crystal; space group; system; functional; result
Co3Pt3Fe2; P4mm, tetragonal; +0.8% equibiaxial strain in (001); PBEsol; "near-Fermi-level density of states (DOS, window half-width ≈ 0.2 eV) 0.854 states/eV per atom; DOS spin polarization near E_F -38.40 %; maximum local spin moment 2.909 μB; mean in-plane stress σ_∥ (positive = tensile) 2.293 GPa"
MoNi; P-6m2, hexagonal; keeping the NiFe lattice; WC; "near-Fermi-level density of states (DOS, window half-width ≈ 0.2 eV) 0.721 states/eV per atom; mean magnitude of the group velocity on the Fermi surface 6.017 10⁵ m/s; maximum local spin moment 0.000 μB"